At the LAK on r2SCAN geometries level, an In atom (neighbours O at 2.06, 2.06, 2.11, 2.13 and 2.23 Å; H at 2.11 Å; nearest metal Zn at 3.11 Å; 2.11 Å from the defect) at interstitial H (charge 0; as H on metal; nearest metals In at 2.1 Å, In at 2.7 Å, In at 2.8 Å, Zn at 3.0 Å and In at 3.4 Å) in amorphous InGaZnO₄ with a low mass density of 5.53 g cm⁻³ (remark: a learned potential made the glass; the isotropic part lacks core polarization; this form is never the stable one in HSE06) shows an isotropic hyperfine parameter a for In-115 of -247 MHz, a ¹¹⁵In hyperfine coupling tensor principal component (smallest in magnitude) of -226 MHz, a ¹¹⁵In hyperfine coupling tensor principal component (intermediate in magnitude) of -254 MHz and a ¹¹⁵In A-tensor principal value (largest by absolute value) of -260 MHz.
At the r2SCAN level, a boron dopant on a silicon site neighboring a missing oxygen atom (B(Si)–V(O)) in zircon-type HfSiO₄ (most stable configuration of each charge state) (remark: not checked against measurements) shows a (0/+) CTL above the VBM of 3.96 eV, a pressure derivative of the (+1/0) level position above the valence-band maximum of -1 meV/GPa and a d[E_C − ε(+1/0)]/dP of 26 meV/GPa.
According to RPBE-D3//r2SCAN+rVV10, Sn(NMe2)4 adsorbed on hydroxylated monoclinic HfO2(-111), with 2.3 terminal OH, 2.3 bridging OH and 2.3 H2O per nm² (adsorbed without dissociation, 0.76/nm²) (remark: not checked against measurements; at best metastable, as a reacted form is lower in r2SCAN+rVV10; a bond of the surface opens) has an electronic adsorption energy ΔE_ads, exothermic negative of -1.08 eV.
At the r2SCAN+rVV10 level, the (101̄0)-plane 180° domain wall of wz-ZnO (IDB* boundary on {10-10}, -2% equibiaxial strain ⊥ c) (remark: not checked against measurements; small changes of the gap are unreliable) shows a calculated VBM–CBM gap (of a single domain, on the supercell's k-mesh) of 1.19 eV, a calculated VBM–CBM gap (with the walls, on the supercell's k-mesh) of 1.17 eV, a valence band maximum referenced to the monodomain VBM of 0.06 eV and a conduction band offset relative to a single domain of 0.04 eV.
At the r2SCAN level, an O atom (bonded to 2 Ga; 3.86 Å from the defect) at an O vacancy holding one H (charge -1; as H on metal; the missing O was bonded to 2 Ga and 1 Zn; nearest metals Ga at 1.8 Å, Zn at 2.0 Å, Ga at 2.4 Å, Zn at 2.5 Å and Zn at 3.1 Å) in amorphous indium gallium zinc oxide with an atomic ratio of In:Ga:Zn = 1:3:6 (remark: not checked against measurements; a learned potential made the glass; it may ionize in a larger cell; metals trap two of the electrons, and in HSE06 such forms are almost never as stable as charge +1; without the cell's charged background, about 0.2 eV higher per unit of positive charge; with the core hole its sign may differ) shows an initial-state O 1s binding energy relative to the average for oxygen in the defect-free film of -0.58 eV and an initial-state contribution to the O 1s binding energy shift, referenced to the same atom with no defect present of 0.10 eV.
At the HSE06-D3(BJ)//r2SCAN+rVV10 level, the reaction N-H* + MoCp2H2 → N-MoH(C5H5)2* + H2 (MoCp2H2 = bis(cyclopentadienyl)dihydridomolybdenum) on amorphous Si₃N₄ surface with 4.3 NH₂ nm⁻² and 4.3 NH nm⁻² (A = 1.16 nm² per cell) (remark: r2SCAN+rVV10 missed its lab check on barriers; its edge-sharing tetrahedra may be unusually reactive; one patch of a glass that a learned potential made; the slab has a lower form) shows an activation barrier from the adsorbed state of 2.81 eV and an apparent barrier (transition state vs. separated reactants) of 1.82 eV.
At the r2SCAN level, germanium-doped Hf₀.₅Zr₀.₅O₂ in the polar Pca2_1 phase, Ge on 6.25% of cation sites (cell relaxed to zero stress, single Hf₁₅Zr₁₅Ge₂O₆₄ SQS, all units switched together via the tetragonal structure) (remark: the same calculation in r2SCAN+rVV10 missed its lab check; real films switch at far lower fields) shows a forward intrinsic coercive field (maximum-slope estimate from the switching path) of 8.0 MV/cm and an intrinsic switching field from the maximum slope of the energy path, backward of 7.6 MV/cm.
At the rev-vdW-DF2 level, Cu(111) with adsorbed P(CH₃)₂ shows a shortest P–Cu bond length between adsorbate and surface of 2.24 Å, an intra-adsorbate C–H bond length of 1.10 Å and an intra-adsorbate C–P bond length of 1.85 Å.
At the B2GP-PLYP-D3(BJ)//ωB97X-D3(BJ) level, the gas-phase dissociative ionization e⁻ + AsOCl3 → AsOCl2⁺ + Cl + 2 e⁻ (remark: not checked against measurements) shows a thermodynamic energy threshold E_thr at 0 K of 12.31 eV.
According to PBEsol, perovskite SrTiO3 ((111) film clamped to the lattice of LaNiO3, space group C2/m, pseudocubic axes a ≤ b ≤ c, single domain at 0 K and fixed strain) (remark: the same calculation in r2SCAN+rVV10 missed its lab check; a very soft mode makes the permittivity uncertain normal to the film; functionals disagree over twofold along one direction; omits the quantum motion that keeps real SrTiO3 non-polar) has a lowest principal static dielectric constant of 236, a second-largest principal static dielectric constant of 283 and a static dielectric constant κ along the highest-permittivity principal axis of 600.
According to HSE06, Ti on Si's site in 4H-SiC in P63mc (in its lowest form at each charge) (remark: not checked against measurements) has a ΔE^f (q = 0, hydrostatic, ΔV/V_0 = -1.5%) of 113 meV, a ΔE^f (q = 0, hydrostatic, ΔV/V_0 = +1.5%) of -110 meV, a formation enthalpy change of the defect in charge state 0 with -2% equibiaxial strain in the (001) plane of 316 meV, a formation enthalpy change of the defect in charge state 0 with +2% equibiaxial strain in the (001) plane of -340 meV, a formation enthalpy change of the defect in charge state 0 with uniaxial loading along [100] to -1% strain, preferred orientation of 62 meV and a formation enthalpy change of the defect in charge state 0 with uniaxial loading along [100] to +1% strain, preferred orientation of -69 meV.
According to r2SCAN+rVV10, Si0.5Ge0.5(100)-(2×1), with one Cl on each dimer atom, after replacing 1.6 Cl per nm² by F (1.23 nm² cell) (remark: one random arrangement of the alloy; this method missed its lab check on level shifts) has a vacuum potential energy step change from the unmodified surface, relative to the deep-slab potential of 0.14 eV.
At the PBEsol level, polar orthorhombic (Pca21) ZrO2 with Y on 6.25% of the cation sites and compensating vacancies on 1.56% of the O sites (stress-free, one quasi-random Zr30Y2O63 cell, single domain, axis 1 the long one and 3 along the polarization as counted from fluorite) (remark: not checked against measurements) shows a piezoelectric tensor element e33 of -1.39 C m⁻², a piezoelectric tensor element e31 of -1.14 C m⁻², a piezoelectric tensor element e32 of -1.65 C m⁻², a piezoelectric tensor element e15 of -0.18 C m⁻² and a piezoelectric tensor element e24 of 0.75 C m⁻².
At the r2SCAN level, substitutional S on the Al site at the RuAl(110)/Ti(0001) coincidence interface (one impurity atom per 1.26 nm², near-coincidence match of 10:18 surface cells, in-plane rotation 5.3°, misfit accommodated by straining the titanium -2.2% and -4.2%) (remark: not checked against measurements; an idealized interface, with no sites tried inside the Ti; the conductor would break within itself first) shows a free-surface segregation energy from a substitutional site in bulk RuAl (negative if bound) (solute on the Ti fracture surface) of -1.91 eV.
At the LC-ωPBE-D3(BJ)/SMD//B3LYP-D4 with no outer waters level, the aqueous conversion of [TiO(C3H2O4)(OH)2]²⁻ (distorted square pyramidal, singlet, ligand bound by 2 carboxyl O) to [TiO(C3H2O4)(OH)2(H2O)]²⁻ (octahedral, singlet, ligand bound by 2 carboxyl O) (balanced by liquid water; ligand, in any protonation state: malonate) (remark: not checked against measurements) shows a change in standard Gibbs free energy at 25 °C of 22.7 kJ/mol.
At the a mean-field microkinetic model on rev-vdW-DF2 (worse than guessing on published processes) level, Mo thermal ALD process MoOCl₃/CH₃CH₂I/H₂ on Mo(110) (doses: 10 Pa for 2 s then 100 Pa for 10 s then 100 Pa for 10 s, with 5 s purges) (remark: this model missed its lab check; saturation is unsure, as dense layers rebuild the surface; no growth of Mo; that may be false, as this functional puts deposition too far uphill; not yet steady) shows a net Mo gain per ALD cycle at a substrate temperature of 200 °C of 0.0060 atoms/nm².
At the ωB97M-V//ωB97X-D3(BJ) level, the gas-phase dissociative electron attachment e⁻ + GeMe3(acac) → GeMe2(acac)⁻ (rearranged) + CH3 (acac: acetylacetonato) (remark: not checked against measurements) shows a thermodynamic energy threshold E_thr at 0 K of 1.15 eV.
According to HSE06-D3(BJ)//r2SCAN+rVV10, the reaction Al(CH3)2* + F* + Al(CH3)3(g) → Al(CH3)3* + AlF(CH3)2(g) at a top Al atom (originally bonded to 3 O and 3 F) on fluorinated α-Al₂O₃(0001), θ(F) = 15.3 nm⁻² (surface area of 1.37 nm² per cell) (remark: not checked against measurements) has a reaction energy for uptake of the ligand of 1.53 eV.
At the PBEsol + Boltzmann transport level, CsCl-type AgMg (remark: the same calculation in r2SCAN missed its lab check) shows an EMFP at 295 K (ρλ product / phonon-limited resistivity) of 24.7 nm and a current-weighted electron mean free path at 295 K of 26.2 nm.
According to r2SCAN+rVV10, the etch step (*O)2SiF2 + COF2(g) → (*O)SiF3 + *OCOF (COF2 breaking the Si-O back bond; once the site has reacted with 1 HF) on α-cristobalite SiO2(101) with 4.9 single silanols per nm² (1.63 nm² cell) (remark: charges from the smooth valence density) has a partial charge (Bader) on the reacting silicon at the transition state of 3.29 e, a partial charge (Bader) on the reacting oxygen at the transition state of -1.40 e, a partial charge (Bader) on the reacting carbon at the transition state of 2.24 e and a partial charge (Bader) on the reacting fluorine at the transition state of -0.68 e.
At the transition-state theory on r2SCAN+rVV10 level, MoCl5 adsorbed on a full inhibitor layer of bis(dimethylamino)dimethylsilane (bound by SiMe2(NMe2)2 + H* → SiC4H12N* + C2H7N; 1.4 per nm²), less one molecule per cell, on Cu₂O(100) surface bearing 5.6 bridging OH groups per nm², representing the native oxide of copper (A = 1.43 nm² per cell) (remark: not checked against measurements; with estimated vibrations) shows an Arrhenius parameter E_a of molecular desorption at 400 °C of 2.96 eV, a log10 of the pre-exponential factor for molecular desorption in s⁻¹ at 400 °C of 16.9, a 250 °C rate constant for desorption as the intact molecule, as log10(k/s⁻¹) of -11.6, a 400 °C rate constant for desorption as the intact molecule, as log10(k/s⁻¹) of -5.3 and a 550 °C rate constant for desorption as the intact molecule, as log10(k/s⁻¹) of -1.2.
According to r2SCAN+rVV10, the reaction SiH2Cl2(g) → SiH2Cl* + Cl* (dissociative adsorption; the two halves go to the two atoms of one dimer) at whichever two nearby dimer atoms give the lowest path (bare Si and bare Si) on clean Si(001)-(2×1) under −1.5% biaxial strain (A = 2.29 nm² per surface cell) (remark: this method missed its lab check on barriers) has an activation energy from the adsorbed state of 0.09 eV, an apparent activation energy (TS relative to the separated reactants) of -0.37 eV, a reverse activation energy of 1.93 eV and an energetic span δE, max(E_j − E_i) with state j after state i of 0.09 eV.
At the r2SCAN level, aluminum at an interstitial site (Alᵢ) in Ta₂N in No. 162 (remark: not checked against measurements; it pushes an atom of N off its site) shows a solution energy of Al relative to bulk Al of 6.21 eV.
At the TASK on r2SCAN geometries level, the coherent (111) twin boundary in AlSb in No. 216 (rotation twin, in-plane biaxial strain of −2%, repeat distance 36 Å along the normal) (remark: not checked against measurements; a shift away from the gap comes only from the repetition) shows a calculated band-gap shrinkage of -0.042 eV, a valence band maximum relative to that of the perfect crystal of 0.010 eV and a conduction band minimum relative to that of the pristine bulk of 0.052 eV.
At the ωB97X-D3(BJ) level, gaseous Zr(MeCp)2Me(OMe)⁻ (doublet, anion of: methoxo(methyl)bis(methylcyclopentadienyl)zirconium) (remark: the ion is at best metastable) shows a center-to-ligand d_min(Zr–C) of 2.356 Å, a longest Zr(center)–C(ligand) distance of 2.608 Å, a Zr–O distance of 2.101 Å, a smallest C-Zr-MeCp angle of 104 degrees, a largest C-Zr-MeCp angle of 107 degrees and a θ_C-Zr-O of 87 deg.
According to HSE06 on r2SCAN geometries, an O atom (bonded to 1 In, 1 Ga and 1 Zn; 2.00 Å from the defect) at interstitial H (charge -1; as a hydroxyl; nearest metals Ga at 2.4 Å, Zn at 2.7 Å, Ga at 2.8 Å, Zn at 2.8 Å and Zn at 3.0 Å) in amorphous In-Ga-Zn oxide (In:Ga:Zn = 3:1:1) (remark: such values missed their lab check; a learned potential made the glass; it may ionize in a larger cell; metals trap two of the electrons, and in HSE06 such forms are almost never as stable as charge +1; includes a lasting rearrangement of the glass) has a NQCC C_Q for ¹⁷O of 4.03 MHz.
At the RPBE//r2SCAN+rVV10 level, the etch step *GaCl + *N + HF(g) + H2O(g) → *GaCl-F + *N-H + H2O(g) (HF splitting its H-F bond over GaCl and N, with H2O as the proton's relay) on GaN(0001), with three Cl for every four top Ga atoms (one N at the site coordinated before the step to Ga at 1.93, 1.94, 1.95 and 1.98 Å, 1.05 nm² simulation cell) (remark: not checked against measurements; other bonds change too; the polar slab has an unscreened field) shows an E_ads of both molecules together before reaction (negative if bound) of 0.19 eV.
According to PBE0-D3(BJ)//ωB97X-D3(BJ), the gas-phase dissociative ionization e⁻ + TiCp2Me → TiCpMe + Cp⁺ + 2 e⁻ (remark: not checked against measurements) has a thermodynamic energy threshold E_thr at 0 K of 12.13 eV.
At the PBEsol ΔSCF on r2SCAN+rVV10 geometries level, a C atom (bonded to 3 H and C; C-C 1.52 Å) of intact adsorbed SiMe3(NEt2) on Ru(0001) slab with an ordered (2×2) overlayer of O adatoms in threefold hcp positions (¼ monolayer) (θ = 0.99 nm⁻²) (remark: its lab check passed, but had no case like this; the hole is probably overscreened in this small cell) shows a C 1s core-level binding energy relative to E_F (calibrated against one experimental peak) of 284.95 eV.
At the RPBE level, Ni-site Ru impurity at the edge dislocation (b = 1/2⟨110⟩) in Ni in No. 225 (b = 1/2⟨110⟩, line direction ⟨112⟩, slip plane (111), defect spacing of 8.7 Å along the line) shows a Ru nearest-neighbour distance in bulk of 2.53 Å, a Löwdin partial charge of Ru in bulk material of -0.17 e and a Hirshfeld magnetic moment of Ru in the bulk of 0.85 μ_B.
According to CCSD(T)//ωB97X-D3(BJ), the gas-phase dissociative electron attachment e⁻ + OsMe2 → OsMe + CH3⁻ (remark: not checked against measurements) has a thermodynamic energy threshold E_thr at 0 K of 2.58 eV.
According to CCSD(T)//ωB97X-D3(BJ), the F-loss channel forming MoF₂Cl₂⁻ in DEA to gaseous MoF₃Cl₂ (remark: not checked against measurements; a large triples correction) has a thermodynamic energy threshold E_thr at 0 K of 1.04 eV.